r²SCAN predicts that Pd3IrCo12 [P-6m2, No. 187] (remark: doubtful: it includes the strain energy of another functional's geometry) has an energy of mixing ΔE_mix (reference states: IrCo3 and PdCo3, both in space group P-6m2) of 16.66 meV per atom.